Simulation summary

formula	symmetry	case	functional	remark	result
In₂Ga₂S₃Se	R3m, #160	(0001)-plane biaxial strain: -1%	optB88-vdW	-	E(ε) − E(0) 1.060 meV/atom; average in-plane stress (tensile positive) -0.936 GPa
BaWF6	Fm-3m	-1% uniaxial strain along [001]	SevenNet-l3i5 (machine-learned potential)	-	E(ε) − E(0) 0.906 meV/atom; σ_uniaxial (tensile > 0) -1.200 GPa
Al₂GeTe	I4̄2d, #122	+2.25% [100]/[001] shear strain	DFT-LDA	-	E(ε) − E(0) 1.564 meV/atom; σ_shear 0.856 GPa
post-perovskite magnesium metagermanate	-	(100)-plane biaxial strain: +1%	TPSS	-	E(ε) − E(0) 2.229 meV/atom; average in-plane stress (tensile positive) 4.201 GPa
TlInZnSiTe₄	I222, #23	ε_[100] = +1.5%, uniaxial	DFT (PBEsol)	-	E(ε) − E(0) 1.101 meV/atom; σ_uniaxial (tensile > 0) 0.826 GPa
CsBi₂F₇	Cmmm, #65	ε_[001] = +0.75%, uniaxial	r2SCAN meta-GGA	-	E(ε) − E(0) 0.435 meV/atom; σ_uniaxial (tensile > 0) 0.949 GPa
CdAs₂ (cadmium diarsenide)	I4₁22, #98	under uniaxial strain of -2.25% in the [110] direction, other dimensions fixed	r2SCAN meta-GGA	-	E(ε) − E(0) 3.334 meV/atom; σ_uniaxial (tensile > 0) -1.907 GPa
MgZn₄Se₃Te₂	R3m, #160	(0001)-plane biaxial strain: -1%	r²SCAN+rVV10	-	E(ε) − E(0) 1.756 meV/atom; average in-plane stress (tensile positive) -1.123 GPa
MgSbO₂F	P2₁/m, #11	under uniaxial strain of +2% in the [001] direction, other dimensions fixed	r²SCAN+rVV10+SOC	-	E(ε) − E(0) 2.410 meV/atom; σ_uniaxial (tensile > 0) 2.907 GPa
Cu₂ZnGeS₃Te	Cm, #8	+1.5% [001]/[010] shear strain	r2SCAN meta-GGA	-	E(ε) − E(0) 0.549 meV/atom; σ_shear 0.576 GPa
L12 VPd₃	-	ε_[111] = +1.5%, uniaxial	MEAM (force field)	not the ground state	E(ε) − E(0) 2.418 meV/atom; σ_uniaxial (tensile > 0) 3.558 GPa
rhombohedral Ca3SiO5	R3m	+0.5% uniaxial strain along [0001]	PET-MAD-S 1.6+D3(BJ) (machine-learned potential)	-	E(ε) − E(0) 0.167 meV/atom; σ_uniaxial (tensile > 0) 0.760 GPa